{"compound": "MgO₂Zn", "space_group": "Pmc2₁", "system": "N replacing O, ordered alloy, Wyckoff position 2a, neighbors: 2 Mg + 2 Zn, mean distance 1.98 Å", "method": "DD-RSH-CAM", "r_min(N–O), charge state q = +5 [Å]": 1.22, "displacement of N from the lattice site in charge state +5 [Å]": 1.66, "r_min(N–O), charge state q = +4 [Å]": 1.32, "displacement of N from the lattice site in charge state +4 [Å]": 1.60, "r_min(N–O), charge state q = +3 [Å]": 1.23, "displacement of N from the lattice site in charge state +3 [Å]": 0.76}
{"compound": "HfSiO4", "space_group": "I41/amd", "system": "interstitial N", "method": "DFT-HSE06", "remark": "this charge state isn't settled", "r_min(N–O), charge state q = +3 [Å]": 1.25, "r_min(N–O), charge state q = 0 [Å]": 1.35, "r_min(N–O), charge state q = -1 [Å]": 1.49, "r_min(N–Si), charge state q = -3 [Å]": 1.81}
{"compound": "Al₅O₁₂Y₃ garnet", "system": "N replacing O", "method": "DFT-r2SCAN", "r_min(N–O), charge state q = +3 [Å]": 1.26, "displacement of N from the lattice site in charge state +3 [Å]": 0.67}